HSE06 on r²SCAN geometries gives a Zn atom (neighbours O at 1.87, 1.90 and 1.91 Å; nearest metal Ga at 3.03 Å; 2.11 Å from the defect) at an O vacancy (charge +1; the missing O was bonded to 1 Ga and 3 Zn; nearest metals Ga at 1.8 Å, Zn at 2.1 Å, Zn at 2.7 Å, Ga at 2.8 Å and Zn at 3.1 Å) in a-Ga-Zn-O (cation ratio Ga:Zn = 1:1) (remark: a learned potential made the glass; this form is never the stable one in HSE06) a s contribution to the local spin moment in the PAW sphere of 0.001 electrons, a p component of the local spin magnetization in the PAW sphere of 0.007 electrons and a d-projected spin population within the atomic PAW sphere of 0.008 electrons.